Calculated properties

When a P dopant on a Ga site (P_Ga) in zinc-blende gallium(III) arsenide (net charge +1, 1 unpaired e⁻, 1E20 defects/cc, temperature 300 K, relaxation-time approx., free-carrier scattering omitted) is calculated with r2SCAN + T-matrix and Boltzmann transport (remark: this method missed its lab check on dopants that give free carriers; the defect's scattering is probably a little low; leaves out scattering by the defect's spin or reorientation), the phonon frequency f_50 at 50% of the accumulated κph is 2.3 THz and the phonon mean free path Λ corresponding to a normalized cumulative thermal conductivity of 50% is 59 nm.

When the ligand transfer F* + Sn(acac)2 → acac* + SnF(acac), which hands acac to a top In atom (originally bonded to 3 O and 3 F) on fluorine-terminated bixbyite-type In₂O₃(111) with a F surface density of 3.4 nm⁻² (1.78 nm² supercell) is calculated with r2SCAN+rVV10 (remark: this method missed its lab check on barriers; a higher saddle may lie on the way; a lower path may exist; the barrier may be largely the molecule's release from another site; the product has a lower form), the effective barrier including desorption, defined as the largest rise from any state to a later state is 2.00 eV.

When an F atom (bonded to Si of the surface) of reacted MoF6 (split into F5Mo (on N) and F (on Si)) on amorphous Si3N4 with 4.3 NH2 and 4.3 NH per nm² (coverage 0.86 per nm²) is calculated with HSE06 ΔSCF on r2SCAN+rVV10 geometries (remark: its lab check passed, but had no case like this; one small patch, and a learned potential made the glass; the surface is metastable, as it has a lower form; other products may be lower), the binding energy Eb of the fluorine 1s level with respect to the vacuum level of the surface without adsorbates (calibrated to one measured line) is 690.19 eV.

When MoO(NH₂)(OH)* dissociation to MoO(NH₂)* + OH* on β-Mo₂N(001) (Mo/N termination) is calculated with rev-vdW-DF2 (remark: this method missed its lab check), the ETS − EIS, with the adsorbed reactant as initial state is 0.42 eV.

When rock salt Ga0.75Sc0.25N with Lu on 4.17% of the cation sites (stress-free, one quasi-random Ga34Sc12Lu2N48 cell) is calculated with r2SCAN+rVV10 (remark: not checked against measurements), the a-axis lattice parameter is 4.316 angstrom.

When the polar Pca2₁ phase of ZrO₂ with 12.5 cat.% Y and 6.25 cat.% Mo (zero external stress, single Zr₂₆Y₄Mo₂O₆₄ SQS cell, concerted ferroelectric switching via tetragonal geometry) is calculated with r2SCAN+rVV10 (remark: not checked against measurements), the energy of the polarization-reversed state with respect to the starting state, for a fixed dopant arrangement is 0.7 meV per formula unit and the Ps along c (ΔP/2) is 45.1 μC/cm².

We ran r2SCAN on Hf₅Rh₂In₄ (space group Pbam) (structure optimized with r2SCAN, axes chosen so that b > a > c) and found that its specific Sharvin conductance, (001) plane is 0.363 ×10¹⁵ S/m², its specific Sharvin conductance, (100) plane is 0.124 ×10¹⁵ S/m², its specific Sharvin conductance, (010) plane is 0.0769 ×10¹⁵ S/m², its specific Sharvin conductance, (110) plane is 0.118 ×10¹⁵ S/m², its specific Sharvin conductance, (101) plane is 0.337 ×10¹⁵ S/m² and its specific Sharvin conductance, (011) plane is 0.357 ×10¹⁵ S/m².

We ran harmonic transition-state theory on optB88-vdW//rev-vdW-DF2 on the surface reaction MoHO₂I(ads) + H(ads) → MoO₂I(ads) + H₂(ads) on Mo(110) (remark: the same calculation in rev-vdW-DF2 missed its lab check on barriers; only an estimate, as no saddle converged) and found that its log10(kf/s⁻¹) at 200 °C, per site at unit coverages is 1.2, its log10(kf/s⁻¹) at 300 °C, per site at unit coverages is 3.6 and its log10(kf/s⁻¹) at 400 °C, per site at unit coverages is 5.3.

We ran r2SCAN+rVV10//rev-vdW-DF2 on an adlayer of CH3C on Si-terminated C54-TiSi2(111) (1.36 nm² cell) (remark: not checked against measurements; the surface itself rearranges; lies above a mixture of thinner and denser layers in rev-vdW-DF2) and found that its average formation energy per adsorbate at a coverage of 5.9 nm⁻², relative to gas-phase CH₄ and H₂ is 2.16 eV.

We ran r2SCAN ΔSCF on r2SCAN+rVV10 geometries on a Hf atom (bonded to 4 Cl, and to 3 Al of the surface) of intact adsorbed HfCl4 on bare Al(111) slab (coverage 0.91 × 10¹⁴ cm⁻²) (remark: not checked against measurements; less sure for a transition metal in a compound) and found that its Hf 4f7/2 CLS relative to Hf coordinated to 4 Cl in an isolated HfCl₄ molecule, with the pre-adsorption surface work function added is -4.30 eV, its initial-state Hf 4f7/2 CLS vs Hf bonded to 4 Cl in HfCl₄(g), after adding Φ of the adsorbate-free surface is -1.09 eV and its screening contribution to the Hf 4f7/2 binding energy shift with respect to Hf bound to 4 Cl in gaseous HfCl₄, with the work function of the adsorbate-free surface added is -3.21 eV.

When Hf₃Si₂ (space group P4/mbm) (relaxed using the r2SCAN functional) is calculated with HSE06 + Boltzmann transport with a constant mean free path (remark: not checked against measurements), the transverse orbital magnetoresistance ratio averaged over three axes for field times mean free path of 100 T nm is 0.91 %, the transverse orbital magnetoresistance ratio averaged over three axes for field times mean free path of 1000 T nm is 31 %, the longitudinal orbital MR (three-axis average, field × mean free path = 100 T nm) is 0.59 % and the longitudinal orbital MR (three-axis average, field × mean free path = 1000 T nm) is 11 %.

When a Fe dopant on a Zr site (Fe_Zr) in m-zirconium dioxide (charge +1, spin 5/2, about C1 symmetry, nucleus: O with 1 Fe at 1.87 Å and 2 Zr at 2.11 Å, 1.87 Å from the atom with the most spin) is calculated with r2SCAN on HSE06 geometries, the ¹⁷O nuclear quadrupole coupling e²Qq/h is -4.44 MHz and the site spin magnetisation (Voronoi-cell integration) is 0.050 electrons.